Pt₃Ga (P4/mbm) | DFT-r2SCAN | states at the Fermi level: 0.54 per eV per atom
HfPdCuAl (F4̄3m) | DFT-r2SCAN | states at the Fermi level: 0.36 per eV per atom
Co₄Ir₅ (Immm) | DFT-r2SCAN | states at the Fermi level: 1.04 per eV per atom
LaPd₂In₄ (Pnma) | DFT-r2SCAN | states at the Fermi level: 0.37 per eV per atom
Y₂SnN (R3̄m) | DFT-r2SCAN | states at the Fermi level: 0.27 per eV per atom
Ca3NiZn2 (Pnma) | DFT-r2SCAN | states at the Fermi level: 0.68 per eV per atom
Mg₂Rh₅InB₂ (P4/mbm) | DFT-r2SCAN | states at the Fermi level: 0.27 per eV per atom
Sr₅Mg₂₄ (I4̄3m) | DFT-r2SCAN | states at the Fermi level: 0.67 per eV per atom
Ac₃CuMn₂O₉ (P3̄m1) | r2SCAN+U | states at the Fermi level: 0.058 per eV per atom
Ca₁₂Au₆Al (Im3̄) | DFT-r2SCAN | states at the Fermi level: 0.75 per eV per atom
Zr₅Mn₇ (P1̄) | DFT-r2SCAN | states at the Fermi level: 0.87 per eV per atom
La₂RuPd₃As₄ (P4̄m2) | DFT-r2SCAN | states at the Fermi level: 0.31 per eV per atom